Calculated properties

| crystal | system | theory | remark | result |
|---|---|---|---|---|
| an isolated pair of neutral F and Cr atoms | lowest electronic state found, head-on collision, by centre-of-mass energy | scalar-relativistic CCSD(T) | not checked against measurements | distance of closest approach (at 1000 eV) 0.3868 Å |
| pair of neutral Be and Hg atoms in vacuum | lowest-energy electronic solution found, head-on encounter, energy as ECM | scalar-relativistic PBE0 | not checked against measurements | distance of closest approach (at 1 eV) 1.965 Å; distance of closest approach (at 3 eV) 1.707 Å; distance of closest approach (at 10 eV) 1.395 Å; distance of closest approach (at 30 eV) 1.111 Å; distance of closest approach (at 100 eV) 0.835 Å; distance of closest approach (at 300 eV) 0.607 Å |
| pair of neutral Ca and As atoms in vacuum | lowest-energy electronic solution found, head-on encounter, energy as ECM | scalar-relativistic PBE0 | not checked against measurements | distance of closest approach (at 1 eV) 2.001 Å; distance of closest approach (at 3 eV) 1.848 Å; distance of closest approach (at 10 eV) 1.594 Å; distance of closest approach (at 30 eV) 1.318 Å; distance of closest approach (at 100 eV) 1.030 Å; distance of closest approach (at 300 eV) 0.767 Å |
| pair of neutral Ne and Ru atoms in vacuum | lowest-energy electronic solution found, head-on encounter, energy as ECM | scalar-relativistic r2SCAN | not checked against measurements | distance of closest approach (at 1 eV) 2.039 Å; distance of closest approach (at 3 eV) 1.759 Å; distance of closest approach (at 10 eV) 1.448 Å; distance of closest approach (at 30 eV) 1.191 Å; distance of closest approach (at 100 eV) 0.915 Å; distance of closest approach (at 300 eV) 0.683 Å |
| pair of neutral S and Nb atoms in vacuum | lowest-energy electronic solution found, head-on encounter, energy as ECM | scalar-relativistic Hartree-Fock | not checked against measurements | distance of closest approach (at 1000 eV) 0.536 Å; distance of closest approach (at 3000 eV) 0.3642 Å |
| pair of neutral Rb and Re atoms in vacuum | lowest-energy electronic solution found, head-on encounter, energy as ECM | scalar-relativistic ωB97M-V | not checked against measurements; lacks spin-orbit coupling, which matters here | distance of closest approach (at 1 eV) 2.443 Å; distance of closest approach (at 3 eV) 2.111 Å; distance of closest approach (at 10 eV) 1.754 Å; distance of closest approach (at 30 eV) 1.484 Å; distance of closest approach (at 100 eV) 1.189 Å |
| pair of neutral Sr and Nb atoms in vacuum | lowest-energy electronic solution found, head-on encounter, energy as ECM | scalar-relativistic ωB97M-V | not checked against measurements | distance of closest approach (at 1 eV) 2.226 Å; distance of closest approach (at 3 eV) 1.987 Å; distance of closest approach (at 10 eV) 1.712 Å; distance of closest approach (at 30 eV) 1.457 Å; distance of closest approach (at 100 eV) 1.167 Å; distance of closest approach (at 300 eV) 0.909 Å |
| pair of neutral P and Pt atoms in vacuum | lowest-energy electronic solution found, head-on encounter, energy as ECM | scalar-relativistic Hartree-Fock | not checked against measurements; lacks spin-orbit coupling, which matters here | distance of closest approach (at 1 eV) 1.795 Å; distance of closest approach (at 3 eV) 1.681 Å; distance of closest approach (at 10 eV) 1.504 Å; distance of closest approach (at 30 eV) 1.299 Å; distance of closest approach (at 100 eV) 1.049 Å |
| an isolated pair of neutral K and Sn atoms | lowest electronic state found, head-on collision, by centre-of-mass energy | scalar-relativistic LDA | not checked against measurements | distance of closest approach (at 1 eV) 2.239 Å; distance of closest approach (at 3 eV) 2.034 Å; distance of closest approach (at 10 eV) 1.726 Å; distance of closest approach (at 30 eV) 1.434 Å; distance of closest approach (at 100 eV) 1.114 Å; distance of closest approach (at 300 eV) 0.838 Å |
| an isolated pair of neutral Cl and Ca atoms | lowest electronic state found, head-on collision, by centre-of-mass energy | scalar-relativistic PBE0 | not checked against measurements | distance of closest approach (at 1000 eV) 0.4582 Å; distance of closest approach (at 3000 eV) 0.2972 Å |
| pair of neutral Li and Ga atoms in vacuum | lowest-energy electronic solution found, head-on encounter, energy as ECM | scalar-relativistic ωB97M-V | not checked against measurements | distance of closest approach (at 1000 eV) 0.2688 Å; distance of closest approach (at 3000 eV) 0.1596 Å |
| pair of neutral Al and Tl atoms in vacuum | lowest-energy electronic solution found, head-on encounter, energy as ECM | scalar-relativistic Hartree-Fock | not checked against measurements | distance of closest approach (at 300 eV) 0.823 Å; distance of closest approach (at 1000 eV) 0.575 Å; distance of closest approach (at 3000 eV) 0.400 Å |
| an isolated pair of neutral Ca and La atoms | lowest electronic state found, head-on collision, by centre-of-mass energy | scalar-relativistic PBE0 | not checked against measurements | distance of closest approach (at 1 eV) 2.347 Å; distance of closest approach (at 3 eV) 2.088 Å; distance of closest approach (at 10 eV) 1.781 Å; distance of closest approach (at 30 eV) 1.478 Å; distance of closest approach (at 100 eV) 1.145 Å; distance of closest approach (at 300 eV) 0.867 Å |
| pair of neutral Cl and Co atoms in vacuum | lowest-energy electronic solution found, head-on encounter, energy as ECM | scalar-relativistic CCSD(T) | not checked against measurements | distance of closest approach (at 1000 eV) 0.4786 Å; distance of closest approach (at 3000 eV) 0.3216 Å |
| pair of neutral Mg and Ar atoms in vacuum | lowest-energy electronic solution found, head-on encounter, energy as ECM | scalar-relativistic ωB97M-V | not checked against measurements | distance of closest approach (at 1000 eV) 0.4094 Å; distance of closest approach (at 3000 eV) 0.2468 Å |
| pair of neutral F and Bi atoms in vacuum | lowest-energy electronic solution found, head-on encounter, energy as ECM | scalar-relativistic PBE0 | not checked against measurements; lacks spin-orbit coupling, which matters here | distance of closest approach (at 1 eV) 1.563 Å; distance of closest approach (at 3 eV) 1.509 Å; distance of closest approach (at 10 eV) 1.387 Å; distance of closest approach (at 30 eV) 1.218 Å; distance of closest approach (at 100 eV) 0.985 Å |
| pair of neutral C and S atoms in vacuum | lowest-energy electronic solution found, head-on encounter, energy as ECM | scalar-relativistic r2SCAN | not checked against measurements | distance of closest approach (at 1 eV) 1.156 Å; distance of closest approach (at 3 eV) 1.127 Å; distance of closest approach (at 10 eV) 1.050 Å; distance of closest approach (at 30 eV) 0.923 Å; distance of closest approach (at 100 eV) 0.712 Å; distance of closest approach (at 300 eV) 0.4827 Å |
| pair of neutral Na and Ge atoms in vacuum | lowest-energy electronic solution found, head-on encounter, energy as ECM | scalar-relativistic CCSD(T) | not checked against measurements | distance of closest approach (at 1000 eV) 0.4435 Å; distance of closest approach (at 3000 eV) 0.2922 Å |
| pair of neutral Na and Cs atoms in vacuum | lowest-energy electronic solution found, head-on encounter, energy as ECM | scalar-relativistic LDA | not checked against measurements | distance of closest approach (at 1000 eV) 0.524 Å |
| an isolated pair of neutral Cr and As atoms | lowest electronic state found, head-on collision, by centre-of-mass energy | scalar-relativistic ωB97M-V | not checked against measurements | distance of closest approach (at 1 eV) 1.793 Å; distance of closest approach (at 3 eV) 1.690 Å; distance of closest approach (at 10 eV) 1.503 Å; distance of closest approach (at 30 eV) 1.277 Å; distance of closest approach (at 100 eV) 1.013 Å; distance of closest approach (at 300 eV) 0.776 Å |
| an isolated pair of neutral H and Cr atoms | lowest electronic state found, head-on collision, by centre-of-mass energy | scalar-relativistic LDA | not checked against measurements | distance of closest approach (at 1000 eV) 0.1474 Å; distance of closest approach (at 3000 eV) 0.0715 Å |
| pair of neutral V and Tc atoms in vacuum | lowest-energy electronic solution found, head-on encounter, energy as ECM | scalar-relativistic ωB97M-V | not checked against measurements | distance of closest approach (at 1000 eV) 0.588 Å; distance of closest approach (at 3000 eV) 0.406 Å |
| pair of neutral Na and P atoms in vacuum | lowest-energy electronic solution found, head-on encounter, energy as ECM | scalar-relativistic Hartree-Fock | not checked against measurements | distance of closest approach (at 1000 eV) 0.3635 Å; distance of closest approach (at 3000 eV) 0.2234 Å |
| an isolated pair of neutral O and Na atoms | lowest electronic state found, head-on collision, by centre-of-mass energy | scalar-relativistic r2SCAN | not checked against measurements | distance of closest approach (at 1000 eV) 0.2925 Å; distance of closest approach (at 3000 eV) 0.1641 Å |